Simulation summary

Compound; Symmetry; expt.; Theory; Result
LaAu6In2; Immm, No. 71; -; r²SCAN; "interband ε2 at 3 eV 8.2; interband ε2 at 5 eV 5.4"
S; Fddd, No. 70; S (amorphous): refractive index 2.02 (at 589 nm); r2SCAN+rVV10 shifted to the HSE06 gap; "a-axis refractive index at 589 nm 2.43; refractive index nb at 589 nm 1.98; refractive index nc at 589 nm 1.97"